First-principles data

- OF in C2, #5, (40$\bar{1}$) face: r²SCAN+rVV10 valence band maximum below the vacuum level 9.6 eV
- LaY$_{3}$Rh$_{3}$PtSbTe$_{3}$ in Amm2, #38, (120) face: r²SCAN+rVV10 valence band maximum below the vacuum level 3.7 eV
- Al$_{2}$Si$_{2}$O$_{7}$ in P2$_{1}$/c, #14, (100) face: r2SCAN valence band maximum below the vacuum level 8.4 eV
- AlTaO$_{4}$ in P2/c, #13, (11$\bar{1}$) face: r2SCAN valence band maximum below the vacuum level 7.3 eV
- Cs4HgCdSn2 in C2/m, (010) surface: r²SCAN+rVV10 valence band maximum below the vacuum level 1.7 eV
- Cs$_{3}$Al$_{3}$OSe$_{4}$S in P$\bar{1}$, #2, (100) face: r2SCAN valence band maximum below the vacuum level 4.6 eV
- goethite (FeO(OH)) in Pnma, #62, (100) face: r²SCAN+rVV10 valence band maximum below the vacuum level 6.1 eV
- La$_{3}$InPo$_{6}$ in Cmc2$_{1}$, #36, (110) face: r2SCAN valence band maximum below the vacuum level 4.5 eV
- Co$_{3}$IrGe$_{3}$Sb$_{6}$Te$_{3}$ in R$\bar{3}$, #148, (10$\bar{1}$1) face, without spin polarization: r2SCAN valence band maximum below the vacuum level 4.7 eV
- Li2Cd3GeTe3Se2S in Cm, (010) surface: r²SCAN+rVV10 valence band maximum below the vacuum level 5.8 eV
- Fe$_{3}$Al$_{7}$N$_{10}$ in R3m, #160, (11$\bar{2}$0) face: r2SCAN valence band maximum below the vacuum level 4.8 eV
- LiTi2N3 in Immm, (010) surface: r2SCAN valence band maximum below the vacuum level 4.6 eV
- half-Heusler LiMgP, (110) face: r²SCAN+rVV10 valence band maximum below the vacuum level 4.8 eV
- AuSbSe in Pca2$_{1}$, #29, (100) face: r²SCAN+D4 valence band maximum below the vacuum level 5.1 eV
- α-TeO$_{2}$, (101) face: r2SCAN valence band maximum below the vacuum level 6.3 eV
- orpiment (As$_{2}$S$_{3}$) in P2$_{1}$/c, #14, (010) face: r²SCAN+rVV10 valence band maximum below the vacuum level 6.0 eV